{"formula": "Si(111) with a full layer of H, one on each top Si atom", "case": "etch step (*Si)GeBr3 → *SiBr + GeBr2(g) (GeBr2 leaving), cell area 1.15 nm²", "xc": "rev-vdW-DF2//r²SCAN+rVV10", "remark": "not checked against measurements", "reaction energy with the adsorbed products as the final state [eV]": 0.17}